Calculated properties

Compound  Method  Remark  Result
KCl(100) (Fm-3m)/SnF3(100) (Fm-3m) interface  r²SCAN+rVV10  -  separation work 0.259 J/m^2; smallest cross-interface atomic separation 2.54 Å; potential step due to the interface dipole -1.08 eV
P-6m2 NbN(10-10) on Ia-3 In2O3(110)  r²SCAN+rVV10  this method failed a lab check: work of separation  separation work 1.28 J/m^2
Ta5N6(0001) (P63/mcm)/SrMg2As2(0001) (P-3m1) interface  r²SCAN+rVV10  this method failed a lab check: work of separation  separation work 2.09 J/m^2
Bi(0001)/Mo-terminated MoC(0001) interface  r²SCAN+rVV10  -  ideal work of separation (W_sep) 1.49 J/m^2; Young contact angle θ_Y 0 degrees; separation between the metal and substrate slabs 2.58 Å
AuBr(001) (P42/ncm)/CdBr2(0001) (P63mc) interface  r²SCAN+rVV10  -  separation work 0.178 J/m^2; smallest cross-interface atomic separation 3.47 Å; potential step due to the interface dipole 0.0187 eV
Hf5Te4(110) (I4/m)/TiN(100) (Fm-3m) interface  r²SCAN+rVV10  -  separation work 1.01 J/m^2; smallest cross-interface atomic separation 2.23 Å; contact potential V_c 0.722 eV
Pnma La2TiO5(001) on Cmcm Gd3NbO7(100)  r²SCAN+rVV10  -  separation work 2.09 J/m^2; smallest cross-interface atomic separation 2.21 Å; potential step due to the interface dipole 0.219 eV
P213 CoSi(100) on Im-3m Cr(100)  r²SCAN+rVV10  -  separation work 4.21 J/m^2; smallest cross-interface atomic separation 2.35 Å; contact potential V_c 0.806 eV
Sn(100) (I41/amd)/Rh2P(110) (Fm-3m) interface, lattice match 2  r²SCAN+rVV10  -  separation work 2.14 J/m^2; smallest cross-interface atomic separation 2.65 Å; contact potential V_c -0.772 eV
Fm-3m TaN(100) on Pca21 ZrO2(100)  r²SCAN+rVV10  this method failed a lab check: work of separation  separation work 2.55 J/m^2
Rb2O(110) (Fm-3m)/Sb2S3(100) (Pnma) interface  r²SCAN+rVV10  -  separation work 0.671 J/m^2; smallest cross-interface atomic separation 1.90 Å; potential step due to the interface dipole -1.73 eV
MgS(100) (Fm-3m)/GeTe(11-20) (R3m) interface  r²SCAN+rVV10  -  separation work 0.331 J/m^2; smallest cross-interface atomic separation 3.21 Å; potential step due to the interface dipole -0.0519 eV
BaO(100) (Fm-3m)/RbLaO2(10-14) (R-3m) interface  r²SCAN+rVV10  -  separation work 1.07 J/m^2; smallest cross-interface atomic separation 2.52 Å; potential step due to the interface dipole -0.0340 eV
Pt2Si(100) (I4/mmm)/ZrTe3(001) (P21/m) interface  r²SCAN+rVV10  -  separation work 1.36 J/m^2; smallest cross-interface atomic separation 2.68 Å; contact potential V_c 0.450 eV
La3TaO7(001) (Cmcm)/Rb2O(110) (Fm-3m) interface  r²SCAN+rVV10  -  separation work 1.42 J/m^2; smallest cross-interface atomic separation 1.89 Å; potential step due to the interface dipole 2.07 eV
Pnma Pt2Ge3(100) on Pm-3m PrCd(110)  r²SCAN+rVV10  -  separation work 2.67 J/m^2; smallest cross-interface atomic separation 2.60 Å; contact potential V_c 1.17 eV